First-principles data

Formula  Symmetry  System  Theory  Result
MgNb6O16  P1  temperature: 300  r²SCAN  largest eigenvalue of κ_lat (r2SCAN, phonon BTE, T = 300 K) 5.27 W/(m·K); isotropic average of the lattice thermal conductivity tensor at 300 K without isotopic disorder (phonon Boltzmann equation, r2SCAN meta-GGA) 3.26 W/(m·K); fractional four-phonon contribution to the inverse lifetime of heat-carrying phonons at 300 K from Boltzmann transport theory at the r2SCAN level 11.2 %; Λ50 at 300 K (phonon BTE, r2SCAN) 3.5 nm; κph,a (300 K, r2SCAN BTE) 2.36 W/(m·K); component of the lattice thermal conductivity tensor along b at 300 K (DFT-r2SCAN, BTE) 2.39 W/(m·K)
ordered Ga0.5Al0.5F3  P312, #149  -  DD-r2SCANH with spin-orbit coupling  theoretical E_gap 12.6 eV